Crystal, Symmetry, System, Method, Remark, Result
Cd₂Se₃TeZn₂, C2, -, HSE06, -, formation energy per atom -0.74 eV per atom
BiCaCs, P4/nmm, external pressure of 3 GPa, HSE06, -, calculated band gap Eg 2.08 eV
Au₉InSn₂, P6̄m2, -, r2SCAN, doubtful: it includes the strain energy of another functional's geometry, formation energy per atom 0.04 eV per atom
rock-salt NpTe, -, -, TASK, -, DOS within ~0.2 eV of EF 2.210 states/eV per atom; average Fermi velocity 0.981 10⁵ m/s; spin polarization around the Fermi energy 91.69 %; maximum local spin moment 4.433 Bohr magnetons